First-principles data

compound	functional	remark	energy penalty for substitutional occupancy by O relative to its most stable state there [eV]	relative energy of interstitial O, referenced to the most stable O state there [eV]
O diffusion in bulk fcc Ir	DFT (r2SCAN)	this method missed its lab check	0.00	0.30